DFT results

## Sr2BN2Cl (Pnma), at 300 K
r²SCAN results
frequency at 50% cumulative lattice thermal conductivity: 52 cm⁻¹
frequency at 90% cumulative lattice thermal conductivity: 131 cm⁻¹

## CrCaF4 (I4/mcm), at 300 K
r2SCAN+U results
Λ_median of heat-carrying phonons: 27 nm
median group velocity vg of the heat carriers: 3.1 km s⁻¹
thermal-conductivity-weighted median phonon lifetime: 6.6 ps

## VCu2RbS4 (Ama2)
r²SCAN results
remark: signs depend on the cell's orientation
electronic contribution to the Pockels coefficient r33: 0.99 pm/V
electronic contribution to the Pockels coefficient r42: 1.18 pm/V
electronic contribution to the Pockels coefficient r23: 1.57 pm/V
electronic contribution to the Pockels coefficient r51: -0.74 pm/V
electronic contribution to the Pockels coefficient r13: -0.90 pm/V

## double perovskite MoNiBa2O6, at 300 K
r2SCAN+U results
κ_lat: 6.6 W/m·K
lattice thermal conductivity without isotope scattering: 6.7 W/m·K
phonon thermal conductivity for a grain size of 100 nm: 4.5 W/m·K
lattice component of thermal diffusivity: 2.6 mm²/s
CV: 2.55 MJ/(m³ K)
anharmonic phonon linewidth as a percentage of phonon frequency (weighted by heat capacity): 1.5

## ZnBaTe2O7 (Ama2), at 600 K
r²SCAN results
frequency at 50% cumulative lattice thermal conductivity: 55 cm⁻¹
frequency at 90% cumulative lattice thermal conductivity: 301 cm⁻¹

## CdErCsTe3 (Cmcm)
r2SCAN+rVV10 results
average phonon frequency of the Cs atoms: 53 cm⁻¹
average phonon frequency of the Er atoms: 86 cm⁻¹
average phonon frequency of the Cd atoms: 101 cm⁻¹
average phonon frequency of the Te atoms: 98 cm⁻¹

## ordered BaTe0.25Se0.75 (Pmmm), electrons as charge carriers
HSE06 + spin-orbit coupling results
peak thermoelectric power factor per relaxation time at room temperature: 10 ×10¹⁰ W/(m K² s)
peak thermoelectric power factor per relaxation time at 600 K: 29 ×10¹⁰ W/(m K² s)
peak thermoelectric power factor per relaxation time at 900 K: 51 ×10¹⁰ W/(m K² s)

## VC2O6 (P2_1/c), at 300 K
r2SCAN+U results
lattice contribution to the thermal conductivity parallel to a: 4.9 W/m·K
κL along b: 1.8 W/m·K
κph ∥ c: 4.0 W/m·K

## Sb3AsTe6 (P2_1/m), p-type transport
r2SCAN + spin-orbit coupling results
remark: The undoped crystal's own electrons and holes change the coefficient by 10 μV/K or more up to 10¹⁹ per cm³ at 300 K, up to 10²⁰ at 600 K and up to 10²⁰ at 900 K, and the second set's often at heavier doping and lower temperature too. Those values, of which some even have their sign reversed, hang on the gap, and on giving electrons and holes the same relaxation time. r2SCAN usually makes a gap too narrow. HSE06 gives these bands a gap of 0.28 eV
Seebeck coefficient at 900 K and a carrier concentration of 1e+18 cm⁻³: -89 μV K⁻¹
Seebeck coefficient at 900 K and a carrier concentration of 1e+19 cm⁻³: -79 μV K⁻¹
Seebeck coefficient at 900 K and a carrier concentration of 1e+20 cm⁻³: 38 μV K⁻¹
Seebeck coefficient at 900 K and a carrier concentration of 1e+21 cm⁻³: 96 μV K⁻¹

## Zn3CaO4 (Cm)
r²SCAN results
high-frequency dielectric constant: 4.01
vibrational part of the static dielectric constant: 5.11
refractive index n: 2.00
birefringence: 0.032
below-gap reflectance: 0.111
electronic part of the polarisability (αel): 12.5 Å³ per formula unit

## MnScGe (P-62m)
r²SCAN results
rms displacement of Sc along c at 298 K: 0.076 Å
u_rms,⊥c(Sc, 298 K): 0.080 Å
rms displacement of Mn along c at 298 K: 0.090 Å
u_rms,⊥c(Mn, 298 K): 0.076 Å
rms displacement of Ge along c at 298 K: 0.071 Å
u_rms,⊥c(Ge, 298 K): 0.080 Å

## Y2CoMnO6 (P21/c)
r2SCAN+U results
phonon free energy at 50 K: 65 meV per atom
phonon free energy at 100 K: 64 meV per atom
phonon free energy at 200 K: 56 meV per atom
phonon free energy at 298 K: 41 meV per atom
phonon free energy at 600 K: -42 meV per atom
phonon free energy at 1000 K: -208 meV per atom

## Ba3Lu4O9 (R3), electrons
HSE06 + spin-orbit coupling results
Seebeck coefficient at 600 K and a carrier concentration of 1e+18 cm⁻³: -513 μV K⁻¹
Seebeck coefficient at 600 K and a carrier concentration of 1e+19 cm⁻³: -319 μV K⁻¹
Seebeck coefficient at 600 K and a carrier concentration of 1e+20 cm⁻³: -156 μV K⁻¹
Seebeck coefficient at 600 K and a carrier concentration of 1e+21 cm⁻³: -83 μV K⁻¹

## PtGeSe4 (C2/m)
HSE06 + spin-orbit coupling results
intrinsic S at 600 K: 231 μV K⁻¹
intrinsic S at 900 K: 155 μV K⁻¹

## Cu2Al2TeSe3 (C2), electrons
r2SCAN + spin-orbit coupling results
Seebeck coefficient at 600 K and a carrier concentration of 1e+18 cm⁻³: -359 μV K⁻¹
Seebeck coefficient at 600 K and a carrier concentration of 1e+19 cm⁻³: -176 μV K⁻¹
Seebeck coefficient at 600 K and a carrier concentration of 1e+20 cm⁻³: -60 μV K⁻¹

## BiLiF6 (R-3), p-type transport
r2SCAN + spin-orbit coupling results
remark: The holes are so heavy that they may hop rather than move in bands, which the calculation assumes
Seebeck coefficient at 900 K and a carrier concentration of 1e+18 cm⁻³: 958 μV K⁻¹
Seebeck coefficient at 900 K and a carrier concentration of 1e+19 cm⁻³: 760 μV K⁻¹
Seebeck coefficient at 900 K and a carrier concentration of 1e+20 cm⁻³: 561 μV K⁻¹
Seebeck coefficient at 900 K and a carrier concentration of 1e+21 cm⁻³: 363 μV K⁻¹

## BaPr2ZnS5 (I4/mcm), at 300 K
r²SCAN results
frequency ω at which the normalized cumulative κL of 100 nm grains reaches 50%: 48 cm⁻¹
frequency ω at which the normalized cumulative κL of 100 nm grains reaches 90%: 150 cm⁻¹

## TaAg3S4 (Pmn2_1)
r²SCAN results
phonon free energy at 50 K: 29 meV per atom
phonon free energy at 100 K: 22 meV per atom
phonon free energy at 200 K: -5 meV per atom
phonon free energy at 298 K: -42 meV per atom
phonon free energy at 600 K: -198 meV per atom
phonon free energy at 1000 K: -464 meV per atom

## β-K2Te2, at 300 K
r2SCAN+rVV10 results
Λ_median of heat-carrying phonons: 7.7 nm
median group velocity vg of the heat carriers: 1.3 km s⁻¹
thermal-conductivity-weighted median phonon lifetime: 5.4 ps

## Cr2GaNaO8 (C2/m), at 300 K
r²SCAN results
cubic-to-harmonic force ratio in percent at classical thermal displacements: 14
percentage contribution of four-phonon processes to the scattering of heat-carrying phonons: 21
coherence contribution to lattice thermal conductivity in percent: 15

## AlAgTeSe (Cc)
r2SCAN+rVV10 and r2SCAN results
electron polaron coupling constant α: 0.279
binding energy of the electron polaron: 8.7 meV
polaron-renormalized electron effective mass: 0.15 mₑ
αh: 0.502
hole polaron binding energy: 16 meV
h⁺ polaron eff. mass: 0.43 mₑ

## BaTa4O11 (R32)
r²SCAN results
computed electronic band gap: 3.8 eV

## LiNb3O8 (C2/c)
r²SCAN results
high-frequency dielectric constant: 5.19
vibrational part of the static dielectric constant: 24.9
refractive index n: 2.28
birefringence: 0.157
below-gap reflectance: 0.152
electronic part of the polarisability (αel): 19.2 Å³ per formula unit

## Hf(H2PO4)(PO4)·2H2O (P21)
r2SCAN and r2SCAN+rVV10 results
static dielectric constant: 7